| Compound | Symmetry | System | Method | Remark | Result |
|---|---|---|---|---|---|
| cubic GaSb | F-43m | O on Sb's site at the intrinsic stacking fault on (111), defect charge of +1 | r2SCAN | not checked against measurements | dopant segregation energy at the site closest to the fault plane, taken from the side of the polar fault with the lower dopant energy, negative values meaning segregation is favored -0.033 eV |
| Ru | P63/mmc | Re on Ru's site at the coherent twin boundary on (10-12) | RPBE on r2SCAN geometries | not checked against measurements | ΔE_seg (smaller-volume site in the fault plane, negative = segregation favored) -0.018 eV |
| InN | P63mc | Sn on In's site at the inversion domain boundary of the type IDB* on (10-10), charge +1 | HSE06 on r2SCAN geometries | not checked against measurements | E_seg at the site nearest the fault plane, negative for binding 0.031 eV; E_seg at the most stable site near the fault, negative for binding -0.094 eV |
| cubic BN | F-43m | Sc on B's site at the intrinsic stacking fault on (111), defect charge of 0 | HSE06 on r2SCAN geometries | not checked against measurements | E_seg at the site nearest the fault plane, negative for binding -0.714 eV |
| SiC | F-43m | Ge on C's site at the coherent twin boundary on (111), a rotation twin, charge 0 | PBEsol on r2SCAN geometries | not checked against measurements | E_seg at the site nearest the fault plane, negative for binding -0.033 eV |
| cubic Cu | Fm-3m | Nb on Cu's site at the top of the slip by 1/2[1-10] on (110) | r2SCAN | not checked against measurements; the reference site may not be converged | E_seg at the site nearest the fault plane, negative for binding -0.070 eV; E_seg at the most stable site near the fault, negative for binding -0.153 eV |
| cubic RuAl | Pm-3m | Cr on Al's site at the antiphase boundary on (110), displacement vector 1/2[1-11], after lateral displacement from the ideal structure | r2SCAN | not checked against measurements; the guest's magnetic state differs between sites | E_seg at the site nearest the fault plane, negative for binding -0.102 eV |
| ZnSe | F-43m | Mg on Zn's site at the coherent twin boundary on (111), a rotation twin, charge 0 | HSE06 on r2SCAN geometries | not checked against measurements | E_seg at the site nearest the fault plane, negative for binding -0.009 eV; E_seg at the most stable site near the fault, negative for binding -0.013 eV |
| cubic Al | Fm-3m | Ir on Al's site at the top of the slip by 1/6[11-2] on (111) | PBEsol on r2SCAN geometries | not checked against measurements | E_seg at the site nearest the fault plane, negative for binding 0.051 eV; E_seg at the most stable site near the fault, negative for binding -0.056 eV |
| cubic W | Im-3m | Bi on W's site at the top of the slip by 1/2[1-11] on (110) | RPBE on r2SCAN geometries | not checked against measurements | E_seg at the site nearest the fault plane, negative for binding -1.349 eV |
| cubic Ir | Fm-3m | Re on Ir's site at the intrinsic stacking fault on (111) | r2SCAN | not checked against measurements | E_seg at the site nearest the fault plane, negative for binding -0.205 eV |
| hexagonal ZnO | P6_3mc | O vacancy at the I2 stacking fault on (0001), defect charge of 0 | PBEsol on r2SCAN geometries | not checked against measurements | E_seg at the site nearest the fault plane, negative for binding -0.013 eV; E_seg at the most stable site near the fault, negative for binding -0.014 eV |
| cubic CdTe | F-43m | interstitial H at the coherent twin boundary on (111), rotation-type twin, total supercell charge +1 | PBEsol on r2SCAN geometries | not checked against measurements | minimum segregation energy over sites in the planar fault, for the side of the polar fault on which the defect has the lower energy, negative if bound to the fault -0.011 eV; minimum segregation energy over sites near the planar fault, for the side of the polar fault on which the defect has the lower energy, negative if bound to the fault -0.014 eV |
| cubic Si | Fd-3m | Ga on Si's site at the intrinsic stacking fault on (111), q = 0, including its carrier, as in heavily doped material | HSE06 on r2SCAN geometries (VASP) | not checked against measurements; the cell has little or no gap; may be wrong, to judge by measurements | E_seg at the site nearest the fault plane, negative for binding -0.132 eV |
| Rh | Fm-3m | Sc on Rh's site at the intrinsic stacking fault on (111) | r2SCAN | not checked against measurements | E_seg at the site nearest the fault plane, negative for binding -0.219 eV |
| cubic NiAl | Pm-3m | Fe on Al's site at the antiphase boundary on (110), displacement vector 1/2[1-11], after lateral displacement from the ideal structure | r2SCAN | not checked against measurements | E_seg at the site nearest the fault plane, negative for binding -0.111 eV |
| one oxygen atom incorporated on the cobalt sublattice of CoSi at 0.9 Å below the Co/Si-terminated (100) face | - | O displaced from the lattice site after relaxation | BEEF-vdW on rescaled rev-vdW-DF2 geometries | the same calculation in rev-vdW-DF2 missed its lab check on pure metals | segregation energy relative to the equivalent site 4.3 Å below the surface (negative if this site is favored) -2.57 eV |
| cubic ZnTe | F-43m | Ga on Zn's site at the intrinsic stacking fault on (111), defect charge of +1 | PBEsol on r2SCAN geometries | not checked against measurements | dopant segregation energy at the site closest to the fault plane, taken from the side of the polar fault with the lower dopant energy, negative values meaning segregation is favored 0.005 eV; minimum segregation energy over sites near the planar fault, for the side of the polar fault on which the defect has the lower energy, negative if bound to the fault 0.000 eV |
| cubic Nb | Im-3m | Zn on Nb's site at the top of the slip by 1/2[1-11] on (110) | PBEsol on r2SCAN geometries | not checked against measurements | E_seg at the site nearest the fault plane, negative for binding -0.026 eV |
| hexagonal GaN | P6_3mc | Zr on Ga's site at the prismatic stacking fault on (11-20), displacement vector 1/2[1-101], charge state +1 | PBEsol on r2SCAN geometries | not checked against measurements | E_seg at the site nearest the fault plane, negative for binding -0.118 eV |
| cubic GaP | F-43m | Se on P's site at the intrinsic stacking fault on (111), defect charge of +1 | HSE06 on r2SCAN geometries (VASP) | not checked against measurements; uncertain by about 0.005 eV from the potential step across the fault | dopant segregation energy at the site closest to the fault plane, taken from the side of the polar fault with the lower dopant energy, negative values meaning segregation is favored -0.019 eV |
| GaAs | F-43m | Zn on Ga's site at the intrinsic stacking fault on (111), charge -1 | PBEsol on rescaled r2SCAN geometries (VASP) | not checked against measurements; uncertain by about 0.005 eV from the potential step across the fault | dopant segregation energy at the site closest to the fault plane, taken from the side of the polar fault with the lower dopant energy, negative values meaning segregation is favored 0.019 eV; minimum segregation energy over sites near the planar fault, for the side of the polar fault on which the defect has the lower energy, negative if bound to the fault 0.007 eV |
| Ti(0001) with one top-layer Ti atom replaced by W | - | - | r2SCAN+rVV10 on rescaled rev-vdW-DF2 geometries | the same calculation in rev-vdW-DF2 missed its lab check on pure metals; magnetic, but relaxed without spin; reference state: magnetic, but relaxed without spin | segregation energy relative to the equivalent site 4.5 Å below the surface (negative if this site is favored) -0.17 eV |
| cubic Mo | Im-3m | Ru on Mo's site at the coherent twin boundary on (112) | RPBE on r2SCAN geometries | not checked against measurements | E_seg at the site nearest the fault plane, negative for binding -0.379 eV; E_seg at the most stable site near the fault, negative for binding -0.419 eV |
| orthorhombic TiSi2 | Fddd | Sc on Ti's site at the stacking fault on (001), shift vector 1/4[110], axes chosen so that b is shortest, a intermediate and c longest | r2SCAN | not checked against measurements | E_seg at the site nearest the fault plane, negative for binding -0.025 eV; E_seg at the most stable site near the fault, negative for binding -0.051 eV |
| cubic Al3Sc | Pm-3m | Ni on Sc's site at the coherent twin boundary on (111), twin and matrix are mirror images | r2SCAN (VASP) | not checked against measurements; the reference site may not be converged; a lower structure may be missing | E_seg at the site nearest the fault plane, negative for binding -0.158 eV; E_seg at the most stable site near the fault, negative for binding -0.197 eV; change in the fault energy per 1% of sites (of the Sc sites, estimated for a dilute random solution) -2.6 mJ/m² |
| In_Si defect 0.6 Å beneath the Ni-terminated (100) surface of δ-Ni2Si | - | b < a < c setting, In relaxes off-site | r2SCAN+rVV10 on rescaled rev-vdW-DF2 geometries | the same calculation in rev-vdW-DF2 missed its lab check on pure metals; run without spin, though it may be magnetic | segregation energy relative to the equivalent site 3.5 Å below the surface (negative if this site is favored) -1.06 eV |
| one boron atom incorporated on the scandium sublattice in the outermost plane of the scandium-terminated (010) face of ScSi | - | axes c < a < b, B relaxes off the site | rev-vdW-DF2 | this method missed its lab check on pure metals; reference state: run without spin, though it may be magnetic | segregation energy relative to the equivalent site 4.8 Å below the surface (negative if this site is favored) -0.65 eV |
| Ge | Fd-3m | interstitial Cu at the extrinsic stacking fault on (111), charge +1 | HSE06 on r2SCAN geometries (VASP) | not checked against measurements | E_seg at the lowest-energy site in or beside the fault (negative means bound) -0.062 eV |
| substitutional S on one Si site 2.7 Å below the Si-terminated IrSi(011) surface | - | b < a < c setting | BEEF-vdW on rescaled rev-vdW-DF2 geometries | the same calculation in rev-vdW-DF2 missed its lab check on pure metals; reference state: a whole plane shifted sideways, so it may depend on the slab's size | segregation energy relative to the equivalent site 4.5 Å below the surface (negative if this site is favored) 0.46 eV |
| cubic InP | F-43m | Ge on P's site at the intrinsic stacking fault on (111), defect charge of -1 | r2SCAN (VASP) | not checked against measurements; uncertain by about 0.005 eV from the potential step across the fault | dopant segregation energy at the site closest to the fault plane, taken from the side of the polar fault with the lower dopant energy, negative values meaning segregation is favored 0.028 eV; minimum segregation energy over sites near the planar fault, for the side of the polar fault on which the defect has the lower energy, negative if bound to the fault 0.008 eV |
| cubic Ag | Fm-3m | Te on Ag's site at the top of the slip by 1/6[11-2] on (111) | RPBE on r2SCAN geometries | not checked against measurements | E_seg at the site nearest the fault plane, negative for binding -0.090 eV |